[r2SCAN] Ag atom inserted into amorphous ZrSiO4, charge +1, mean over cells' lowest sites (remark: a learned potential made the glass): Bader charge of Ag = 0.72 e, net spin moment = 0.0 μB
[r2SCAN] silver interstitial in hydrogenated silicon nitride glass (SiN:H), 20 at.% hydrogen, charge +1, mean over cells' lowest sites (remark: the glass is a bond-switching model; the guest binds to a flaw of the glass in some cells): Bader charge of Ag = 0.56 e, net spin moment = 0.0 μB
[r2SCAN] single Ag impurity in organosilicate low-k glass (SiCOH) with one methyl group for each three Si, charge +1, mean over cells (remark: the glass is a bond-switching model): Bader charge of Ag (at the start of migration) = 0.73 e, net spin moment (at the start of migration) = 0.0 μB, distance from Ag to its nearest atom (at the start of migration) = 2.34 Å, strain energy of the glass (at the start of migration) = 0.37 eV
[r2SCAN] Ag atom inserted into amorphous HfO2, charge +1, mean over cells (remark: a learned potential made the glass): Bader charge of Ag (at the start of migration) = 0.62 e, net spin moment (at the start of migration) = 0.0 μB, distance from Ag to its nearest atom (at the start of migration) = 2.17 Å, strain energy of the glass (at the start of migration) = 0.36 eV